{"formula": "Ga3RuY", "sg": "Pm-3m", "case": "Al_Ga (14-fold site), 1 out of 18", "xc": "PBEsol", "ΔE_sub [eV]": 0.26}
{"formula": "Co", "case": "(0001)-cut slab, around 10 angstroms thick, outermost cobalt swapped out for iridium", "xc": "PBEsol+SOC", "D(E) averaged from about 0.2 eV below to about 0.2 eV above EF [states/eV per atom]": 1.086, "largest on-site spin moment [μB]": 1.641, "largest single-atom μ_orb (magnitude) [μB]": 0.070}
{"formula": "LiNbO3-type LiO3Ta", "case": "Pt_Li, 1 out of 8", "xc": "HSE06", "theoretical max. energy gap near EF [eV]": 2.578, "theoretical occupied-unoccupied gap [eV]": 2.578, "total spin magnetic moment of the cell [μB]": 1, "largest on-site spin moment [μB]": 0.665, "measured": "undoped LiO3Ta (R3c): band gap = 4.7 eV"}
{"formula": "Ir3MoTi4", "sg": "I4/mmm", "case": "Vac_Ti^×, 32-site supercell, all Δμ = 0 relative to the elemental phases", "xc": "r2SCAN+SOC", "remark": "doubtful: it includes the strain energy of another functional's geometry", "E_f [eV]": 3.13}